crystal & symmetry & system & method & remark & result \\
\hline
Mn2Fe5Ni7 & P4/mmm & - & optB88-vdW & - & DOS near EF (about ±0.4 eV) 1.015 states/eV per atom; spin polarization around the Fermi energy 3.79 %; largest on-site spin moment 2.489 μB \\
In7N2PAs4 & Imm2 & - & AM05 & - & calculated energy gap between occupied and unoccupied states 0.000 eV \\
ordered Ta1.5Nb1.5In & I4mm & - & PBEsol & - & formation energy -0.02 eV/atom \\
LiSr2RuO6 & P21/c & potassium substitutional on strontium (K_Sr), 1 in 8 & HSE06 & doubtful: the cell isn't fully relaxed & DOS near EF (about ±0.4 eV) 0.027 states/eV per atom; spin polarization around the Fermi energy 55.30 %; total spin moment per cell 3 μB; largest on-site spin moment 0.533 μB \\
SnSb11 & P3m1 & neutral Sb interstitial, 48-atom cell & r2SCAN & - & DOS near EF (about ±0.4 eV) 0.294 states/eV per atom \\
CdBe2SeS2 & Cc & - & HSE06 & - & V/N 18.3 A^3/atom \\
Mg6PtAg2 & P-3m1 & (10-10) surface, 12.2 Å film & r2SCAN & - & work function Φ 3.76 eV \\
InGaSSe & C2/m & neutral indium interstitial (In_i), 24-atom cell, from the pure elements & rVV10 & - & defect formation energy 1.85 eV \\
TaMo3Se7Te & P1 & Sb substituting for Se (site 1 of 7), 1 in 14 & rVV10 & - & DOS near EF (about ±0.4 eV) 0.558 states/eV per atom \\
Ag3BrI2 & Imm2 & - & HSEsol & - & calculated Eg 2.28 eV \\
Ru3Ir2NiAl2 & P4/mmm & (110)-oriented surface, 7.7 Å film & r2SCAN+rVV10 & - & surface energy 3.03 J/m² \\
Ag15In4Sn & P4/mmm & neutral In vacancy (site 1 of 2), 40-atom cell & PBEsol & - & DOS near EF (about ±0.4 eV) 0.301 states/eV per atom \\
Mn2Au3Al & P4mm & platinum substitutional on gold (Pt_Au) (next to 4 Al, 1 Au and 5 Mn), 1 in 12 & HSE06 & doubtful: it includes the strain energy of another functional's geometry & substitutional energy -1.32 eV \\
Zr4IrPt & P4/mcc & neutral Pt interstitial, 24-atom cell, from the pure elements & MACE-MPA-0 (machine-learned potential) & - & defect formation energy 0.35 eV \\
ordered PdSe0.875S0.125 & P1 & - & r2SCAN & - & mass per unit volume 7.565 g/cc; ⟨dNN⟩ 2.418 Å; lattice parameter along the a axis 6.728 Å; lattice parameter b 6.771 Å; c-axis lattice parameter 6.920 Å; mean nearest-neighbour (NN) distance of selenium for a coordination number of 4 2.461 Å \\
CaO2 & Immm & (001)-oriented surface, 9.1 Å film & optB88-vdW & - & surface energy 0.97 J/m² \\
TiV3C2P2 & P3m1 & neutral nitrogen interstitial (N_i), 32-atom cell, from the pure elements & HSE06 & doubtful: it includes the strain energy of another functional's geometry & defect formation energy 2.41 eV \\
VP2S6 & R3 & freestanding sheet, 1 layer & LDA & - & largest on-site spin moment 1.097 μB \\
ordered Ba0.75Sr0.25 & Cmcm & (001)-oriented surface, 6.8 Å film & HSE12s & doubtful: it includes the strain energy of another functional's geometry & surface energy 0.31 J/m² \\
VSiSb & P4/nmm & neutral N interstitial, 24-atom cell & r2SCAN & - & DOS near EF (about ±0.4 eV) 0.354 states/eV per atom \\
TiRh8 & - & (110) slab, about 11 Å thick ({100} on the underlying cubic axes), with Ru for the outermost Rh & BLYP & - & work function Φ 4.55 eV \\
ordered PdSe0.25S0.75 & P-1 & - & PET-MAD-S 1.6 (machine-learned potential) & - & V/N 18.0 A^3/atom \\
ZrW2MoS8 & Pmm2 & - & rSCAN & - & optical reflectance for 589 nm light 33.04 %; refractive index n (λ = 589 nm) 3.567; optical constant k at λ = 589 nm 0.673; refractive index n (λ = 193 nm) 2.247; optical constant k at λ = 193 nm 2.230 \\
Mg2Sc3Hf & P4/mmm & - & r2SCAN & - & V/N 23.4 A^3/atom \\
Na2Li2TaNb3Te8 & Cm & - & PBEsol & - & formation energy -0.64 eV/atom \\
NbPdZn2 & P4/mmm & (110) surface, 8.1 Å film & r2SCAN & doubtful & DOS near EF (about ±0.2 eV) 0.621 states/eV per atom \\
Ca2Ru3O8 & P1 & V substituting for Ru (site 2 of 3), 1 in 6 & PBEsol & - & DOS near EF (about ±0.4 eV) 0.429 states/eV per atom; spin polarization around the Fermi energy -4.76 %; total spin moment per cell 0.969 μB; largest on-site spin moment 0.751 μB \\
CaYAgAl & F-43m & - & r2SCAN-L & - & DOS near EF (about ±0.4 eV) 0.554 states/eV per atom \\
BaPt3 & C2/m & neutral Pt vacancy (site 2 of 3), 36-atom cell, Pt-rich & PBEsol & - & defect formation energy 0.64 eV \\
CsF2 & I4/mmm & (001) surface, 14.2 Å film & r2SCAN+SOC & - & calculated Eg 0.66 eV \\
orthorhombic GdTiO3 & - & (100)-oriented surface, 5.6 Å film & PBEsol & - & calculated Eg 0.00 eV \\
Hf2Ta3Si4 & P21/c & (100) surface, 12.8 Å film & HSE06 & - & calculated Eg 0.00 eV \\